First-principles data

Q: What does PBEsol on r2SCAN+rVV10 geometries give for a free-standing (001) slab of polar orthorhombic (Pca21) HfO2 with 6 cation layers (polar direction c, 1×2 lateral cell, positive face capped with 2 OH⁻ and negative face with 2 H⁺, 1 Be atoms on the Hf sublattice and 1 vacant O site per 52 Å² cell, dopants confined to the outermost cation layer of the positive-polarity face) (remark: not checked against measurements; includes a lasting rearrangement of the host)?
A: The solution energy (taking up wurtzite BeO and giving off monoclinic HfO2) is 0.835 eV per Be.